First-principles data

| Crystal | Space group | Theory | Iridium 5d occupation number per atom | Barycentre of the filled part of the Ir 5d band referenced to the valence band edge Ev [eV] | Oxygen 2p occupation number per atom | Barycentre of the filled part of the O 2p band referenced to the valence band edge Ev [eV] |
|---|---|---|---|---|---|---|
| Li2IrO3 | C2/c | r2SCAN | 6.8 | -3.82 | 5.0 | -4.36 |